DFT results

| Formula | Space group | Case | expt. | Functional | Result |
|---|---|---|---|---|---|
| Hf3ZrO8 | Amm2 | - | - | GW (G0W0@PBE) | calculated bandgap 6.05 eV |
| Hg4SSe2Te | P3m1 | - | - | Stillinger-Weber (force field) | G_H 17.26 GPa; aggregate Young's modulus Y (VRH) 46.52 GPa; C11 72.61 GPa; C12 40.00 GPa; C13 37.73 GPa; C33 82.33 GPa |
| Mn1 Pt3 | Pm-3m | at the lattice parameters of MnNi3 | unstrained Mn1 Pt3 (phase not stated): ordered moment = 3.6 μB (for Mn, 77 K, atomically ordered) | GGA-PBEsol | N(E) within ~0.2 eV of E_F 0.799 states/eV per atom; average electron speed at the Fermi level 4.313 10⁵ m/s; spin polarization ratio near the Fermi energy 44.79 %; highest spin moment of any atom 3.086 μB |
| Cd4 Hg4 Se1 Te7 | P3m1 | +2.4% equibiaxial strain in (10-10) | - | GGA-PBEsol | elastic strain energy 6.853 meV atom⁻¹; average of the two in-plane principal stresses (tension taken as positive) 1.435 GPa |